Computed values

Compound  Symmetry  Functional  Calculated band gap [eV]
BaSr$_{2}$CaTe$_{4}$  Cmmm  SCAN  2.0